{"compound": "Ba2CaAg2S4", "space_group": "C2/m", "system": "neutral Vac_Ag center, 36-atom supercell, referenced to the pure elements", "method": "MS1", "remark": "doubtful: it includes the strain energy of another functional's geometry", "ΔE_f [eV]": 0.67}